Q: What does RPBE at r2SCAN's lattice give for a P-on-Si substitution paired with a vanadium-on-Si substitution in 4H-carborundum (polytype 4H, defect charge +1, local symmetry C1)?
A: The average distance between the defect P atom and 4 neighboring C atoms is 1.816 Å.